Mo(NH)Br3 adsorbed on the Mo/N-terminated (001) surface of β-Mo2N was studied in r2SCAN+rVV10//rev-vdW-DF2 (remark: the same calculation in rev-vdW-DF2 missed its lab check; the program warned about an electronic state), where its E_f (vs. Mo(s), HBr(g), NH3(g), H2(g)) equals -6.21 eV.

an isolated pair of neutral Kr and Hf atoms (lowest electronic state found, relative to the separate atoms) was studied in scalar-relativistic LDA (remark: not checked against measurements; lacks spin-orbit coupling, which matters here), where its interatomic potential energy U(r) at r = 1.8 Å equals 8.697 eV, its interatomic potential energy U(r) at r = 2 Å equals 3.843 eV, its interatomic potential energy U(r) at r = 2.2 Å equals 1.611 eV, its interatomic potential energy U(r) at r = 2.4 Å equals 0.592 eV, its interatomic potential energy U(r) at r = 2.6 Å equals 0.165 eV and its interatomic potential energy U(r) at r = 2.8 Å equals -0.003 eV.

the third intermediate in the aqueous cleavage of the Si-O bond of SiF3-OSiH3 (a cluster model of SiO2) by HO2⁻ (keeping its O-O bond) (3 further explicit waters, etchant at 1 mol/L, associative path; at this point: adduct) was studied in B3LYP-D4/C-PCM, where its r(Si–O_leaving) equals 1.717 angstrom.

The reaction N-H* + HfCp(NMe2)3 → N-Hf(C5H5)(NMe2)2* + HNMe2 (HfCp(NMe2)3 = (cyclopentadienyl)tris(dimethylamido)hafnium) at a full inhibitor layer of 1,2,4-triazole (bound by triazole + NH2* → C2H2N3* + NH3; 3.4 per nm²) on a-Si3N4 with 4.3 NH2/nm² and 4.3 NH/nm² (1.16 nm² supercell, gas pressure 10 Pa) was studied in transition-state theory on r2SCAN+rVV10 (remark: not checked against measurements; an unconfirmed saddle; its edge-sharing tetrahedra may be unusually reactive; one patch of a glass that a learned potential made; the slab has a lower form; with estimated vibrations), where its Arrhenius Ea of the reaction from the adsorbed state at 250 °C equals 0.61 eV, its log10 of the prefactor of the reaction from the adsorbed state in s⁻¹ at 250 °C equals 13.1, its common logarithm of the forward reaction rate coefficient (per second, from the adsorbed state) at 250 °C equals 7.2 and its log10 of the probability of reaction per gas-surface collision at 250 °C equals -6.1.

Within optB88-vdW on rev-vdW-DF2 geometries, an ordered monolayer of the silanetriol C12H25F3O3Si (O-H* + R-Si(OH)3 → O-Si(OH)2R* + H2O, R = 12,12,12-trifluorododecyl) on silanol-terminated alpha-quartz SiO2(0001) (9.7 OH nm⁻², all geminal) (remark: not checked against measurements; the silanes aren't cross-linked; a small difference, which magnifies errors; at one density or more, includes a rearrangement of the surface) is found to have a differential reaction energy per molecule from 3.25 to 4.87 molecules/nm² (negative = favorable) of -1.9 eV.

Within r2SCAN, an O atom (bonded to 2 Ga and 1 Zn; 3.51 Å from the defect) at interstitial H (charge +1; as a hydroxyl; nearest metals Zn at 2.4 Å, Zn at 2.5 Å, Zn at 2.5 Å, Zn at 2.6 Å and Ga at 2.8 Å) in amorphous multicomponent oxide with In, Ga and Zn cations in a mole ratio of 1:3:6 (remark: such values missed their lab check; a learned potential made the glass) is found to have a ¹⁷O quadrupole coupling constant (C_Q) of 4.89 MHz and an EFG asymmetry parameter η of 0.67.

Ge on As's site in cubic BAs [F-43m] was studied in r2SCAN with HSE06 band edges (remark: this method missed its lab check), where its maximum stable charge state, q_max equals 0.00 e and its lowest thermodynamically stable charge state equals -1 e.

Within r2SCAN + Landauer transport, the asymmetric 35.4° grain boundary (1 -4 1)/(-11 -4 5) (Σ27) in fluorite AuAl2 (remark: this method missed its lab check on pure metals' clean boundaries; may not be converged) is found to have a RA product of 1.17 fΩ m², a ⟨R⟩ for electrons impinging from the (1 -4 1) grain of 46.9 %, a ⟨R⟩ for electrons impinging from the (-11 -4 5) grain of 46.2 % and a Landauer–Büttiker conductance per unit area of 0.3961 ×10¹⁵ S/m².

Ge in solid solution in nickel monosilicide (NiSi) [Pnma, No. 62] (Δμi ≤ 0 and vacancy E_f ≥ 0 as the only bounds on the rich limits, no limits from other compounds) was studied in RPBE on r2SCAN geometries (remark: not checked against measurements), where its equilibrium activation energy for diffusion by the interstitial mechanism, relative to its most stable site (Ni-rich limit) equals 5.16 eV and its equilibrium activation energy for diffusion by the interstitial mechanism, relative to its most stable site (Si-rich limit) equals 4.24 eV.

Within B2GP-PLYP-D3(BJ)//ωB97X-D3(BJ), gaseous Mo(MeCp)⁻ (septet, anion of: (methylcyclopentadienyl)molybdenum) is found to have an electronic energy of the triplet relative to the septet of 0.39 eV.

Within ωB97M-V//PBE0-D3(BJ), the gas-phase reaction Ta(OEt)5 + SiH4 → TaH(OEt)4 + SiH3(OEt) (remark: not checked against measurements) is found to have a reaction enthalpy change, ΔH_rxn (298 K) of 47.8 kJ mol⁻¹, a ΔGr at 298 K and 1 bar of 36 kJ mol⁻¹, a ΔGr at 500 K and 1 bar of 27 kJ mol⁻¹ and a ΔGr at 700 K and 1 bar of 19 kJ mol⁻¹.

polar orthorhombic (Pca21) Hf0.5Zr0.5O2 with Se on 3.12% of the anion sites (no applied stress, random alloy modelled by one Hf16Zr16O62Se2 SQS, single-domain, axis convention: 1 the longest axis, 3 parallel to P on the fluorite-referenced branch) was studied in r2SCAN (remark: not checked against measurements), where its C44 equals 60 GPa, its C55 equals 84 GPa and its C66 equals 122 GPa.

the aqueous cleavage of the In-O bond of [In(OH)3-OSi(OH)3]⁻ (a cluster model of a silicate of In) by HF (3 further explicit waters, etchant at 1 mol/L, a path on which the metal first binds the new group) was studied in LC-ωPBE-D3(BJ)/SMD//B3LYP-D4 (remark: this method missed its lab check; the change with temperature is unreliable; the metal has fewer neighbors than in many solids, so may react far more easily than its film; the metal may hold too few waters; ωB97M-V's barriers on metals are below measured ones; forms with a further bridge, which can be much lower, were left out), where its common logarithm of the transition-state theory (TST) rate per bond per second in 1 molar etchant at 80 °C equals 7.9.

Within PBEsol on r2SCAN geometries, an additional ruthenium atom in the amorphous Hf2Si2O5N2 matrix (cell average, taking the minimum-energy configuration from each cell) (remark: not checked against measurements; a learned potential made the glass; this method may prefer other sites) is found to have a (2+/4+) transition level above the valence band of 0.42 eV and a (+/2+) double donor level above the valence band of 1.20 eV.

Within ωB97M-V//r2SCAN+rVV10, the etch step *Hf + *OH + HF(g) + NH3(g) → *Hf-F + H2O(g) + NH3(g) (HF turning OH into H2O, with NH3 as the proton's relay) on hydroxyl-terminated m-HfO2(-111) with 2.3 terminal and 2.3 bridging OH groups per nm² (1.31 nm² surface cell) (remark: not checked against measurements) is found to have a ΔEco-ads of the two molecules prior to reaction (negative means binding) of -1.98 eV, a ΔE_rxn (separated reactants → separated products) of -0.53 eV, a ΔE_rxn (separated reactants → adsorbed products, before desorption) of -2.38 eV and a total desorption energy of both gaseous products of 1.85 eV.

isolated Ni atom on free-standing monolayer 1H-MoS2 with one Re-for-Mo substitution (adsorption minimum, periodically repeated 81-atom sheet) was studied in HSE06+rVV10 on r2SCAN+rVV10 geometries (remark: the spin state depends on the k-mesh), where its highest occupied molecular orbital (HOMO) energy with respect to the vacuum on the atom's side of the sheet equals -4.58 eV and its lowest unoccupied level relative to vacuum on the atom side equals -4.14 eV.

Within PBEsol ΔSCF on r2SCAN geometries, a B interstitial defect (B_i) in 4H-carborundum [P63mc, No. 186] (4H polytype, charge +1, atom: B with 3 C at 1.74 Å and 6 Si at 2.21 to 2.27 Å, part of the defect) (remark: such values missed their lab check, which had only other elements) is found to have a B 1s core-level binding energy shift relative to substitutional B on the Si site in charge state -1 of 1.59 eV.

Within r2SCAN, an O atom (bonded to 2 In, 1 Ga and 1 Zn; 3.78 Å from the defect) at interstitial H (charge -1; as a hydroxyl; nearest metals Zn at 2.4 Å, Zn at 2.5 Å, In at 2.6 Å, In at 2.6 Å and In at 3.1 Å) in amorphous multicomponent oxide with In, Ga and Zn cations in a mole ratio of 5:1:6 (remark: such values missed their lab check; a learned potential made the glass; it may ionize in a larger cell; metals trap two of the electrons, and in HSE06 such forms are almost never as stable as charge +1; includes a lasting rearrangement of the glass) is found to have a ¹⁷O quadrupole coupling constant (C_Q) of 3.79 MHz and an EFG asymmetry parameter η of 0.30.

Within transition-state theory on r2SCAN+rVV10, SiH2I2 adsorbed on clean (100) surface of TiN (1.16 nm² supercell, gas pressure 10 Pa) (remark: not checked against measurements) is found to have a log10 of the equilibrium fractional coverage of the molecular (non-dissociated) precursor state at 250 °C, ignoring its reactions of 0.0.

Si2Cl6 on Si0.5Ge0.5(100)-(2×1):Cl, one Cl on every dimer atom (not dissociated, surface concentration 0.82E14 cm-2) was studied in ωB97M-V//r2SCAN+rVV10 (remark: not checked against measurements; one random arrangement of the alloy), where its E_ads (negative for stable adsorption) equals -0.50 eV.

Within LDA, antipolar orthorhombic Pbca Hf0.5Zr0.5O2 with an yttrium cation fraction of 6.25% and a compensating oxygen-vacancy concentration of 1.56% of O sites (zero external stress, random alloy modelled by one Hf15Zr15Y2O63 SQS) is found to have a pseudocubic lattice parameter, shortest axis of 4.984 angstrom, an intermediate-length cell edge in the pseudocubic setting of 5.044 angstrom and a longest pseudocubic lattice parameter of 5.204 angstrom.

Within optB88-vdW on rev-vdW-DF2 geometries, an ordered monolayer of the alkyne C14H26 (R-C≡CH → RCC* + ½ H2, R = dodecyl) on bare W(110) (remark: this kind of calculation missed its lab check) is found to have an optimal packing density among 3.54, 4.04 and 4.72 (lowest energy per molecule) of 3.54 molecules/nm².

One H2O molecule in SiOₓ glass (x = 1.5, simulated as Si44O66) (at the top of the barrier for crossing a ring of 7 Si and 6 O at one periodic cell's bottleneck, centred 1.92 Å from the nearest atom of the undisturbed structure, closest gas–glass contact H–O 1.60 Å) was studied in r2SCAN+rVV10 (remark: the glass is a bond-switching model), where its maximum guest harmonic frequency in the frozen-host approximation equals 3610 1/cm, its ω_harm of the guest (2nd highest mode, fixed host) equals 3530 1/cm, its rigid-host harmonic frequency ω of guest mode 3 (in descending order of frequency) equals 1650 1/cm, its 4th highest harmonic frequency of the guest (host atoms fixed) equals 720 1/cm, its 5th highest harmonic frequency of the guest (host atoms fixed) equals 640 1/cm and its 6th highest harmonic frequency of the guest (host atoms fixed) equals 570 1/cm.

Within r2SCAN+rVV10, the band of the symmetric C-H stretch of CH3 bonded to Al (2 modes per cell) at the reacting site after the step Si-H* + AlMe3 → Si-AlMe2* + CH4 on Si(100)-(2×1):H with one H bonded to each Si of every dimer (cell area 1.2 nm²) (remark: the product may have lower forms) is found to have a lower end of the band's harmonic frequency range of 2989 1/cm and an ω_harm (highest mode of the band) of 2994 1/cm.

A Zn atom (neighbours O at 1.94, 1.96 and 2.03 Å; H at 1.72 Å; nearest metal Zn at 2.67 Å; 1.72 Å from the defect) at an O vacancy holding one H (charge -1; as H on metal; the missing O was bonded to 4 Zn; nearest metals Zn at 1.4 Å, Zn at 1.6 Å, Zn at 1.8 Å, Zn at 2.2 Å and Zn at 3.6 Å) in amorphous Ga-Zn-O with Ga:Zn = 1:5 was studied in r2SCAN (remark: not checked against measurements; a learned potential made the glass; metals trap two of the electrons, and in HSE06 such forms are almost never as stable as charge +1; without the cell's charged background, about 0.2 eV higher per unit of positive charge; with the core hole its sign may differ), where its Zn 1s binding energy shift without final-state effects, relative to the Zn average in the defect-free film equals 0.78 eV and its initial-state zinc 1s core-electron binding energy minus that of the same atom without the defect equals 0.60 eV.

W at the Σ9 (221)[1-10] symmetric tilt grain boundary in bcc Mo (one solute atom per 0.89 nm²) was studied in RPBE (remark: the same calculation in r2SCAN missed its lab check), where its solute segregation energy to the lowest-energy site from a substitutional site in bulk Mo (negative if bound) equals 0.00 eV.

Within r2SCAN+rVV10//rev-vdW-DF2, MoCl5_ad on the Si termination of tetragonal MoSi2(112) already bearing H adatoms at an areal density of 7.3 nm⁻² (surface cell area 1.24 nm²) (remark: the same calculation in rev-vdW-DF2 missed its lab check on clean surfaces; the layer rearranges into a higher form than its reference, and a lower one may exist; it may split as it lands) is found to have an adsorption energy (negative values indicate binding) of -2.97 eV.

Within r2SCAN-D4//ωB97X-D3(BJ), gaseous Ge(NH2)3 (name: triamidogermanium) (remark: not checked against measurements) is found to have an IP_vert of 7.14 eV, an IP_ad of 6.21 eV, a vertical EA of 0.64 eV, an adiabatic electron affinity EA_ad of 1.36 eV and an anion VDE of 1.79 eV.

Ru_2 cluster on graphene (unreacted with the surface) was studied in PBEsol (remark: the same calculation in r2SCAN+rVV10 missed its lab check), where its energy of the heaped or upright form less the flat-lying form equals 0.23 eV.

wurtzite Al0.67Sc0.33N doped with 16.7% La on the cation sites ((0001) film, εxx = εyy = -1%, single SQS cell (Al24Sc16La8N48), lowest unconstrained switching pathway found, 48 f.u. switched) was studied in r2SCAN+rVV10, where its V‡ per cation site equals 26.18 Å^3, its c/a ratio at the transition state equals 1.562 and its theoretical electronic band gap (at the transition state) equals 2.59 eV.

the gas-phase dissociative electron attachment e⁻ + ZnEt2(NH3) → ZnEt(NH3) + C2H5⁻ was studied in PBE0-D3(BJ)//ωB97X-D3(BJ) (remark: not checked against measurements), where its thermochemical reaction threshold ΔE(0 K) equals 3.13 eV.

wurtzite ZnO co-doped with Li (4.17% of cation sites) and In (4.17% of cation sites) (zero external stress, random alloy modelled by one Zn44Li2In2O48 SQS) was studied in PBEsol (remark: not checked against measurements), where its longitudinal wave velocity along the c axis at constant electric displacement equals 6.17 km/s.